(111)-oriented L12 PtNi3 surface (space group Pm-3m, No. 221), thickness t = 10.6 Å / DFT (LDA) (remark: doubtful: it includes the strain energy of another functional's geometry) / surface energy γ 2.32 J m⁻²
(100)-oriented Hf3 Si2 surface (space group P4/mbm, No. 127), thickness t = 3.5 Å / DFT (r2SCAN) / surface energy γ 2.56 J m⁻²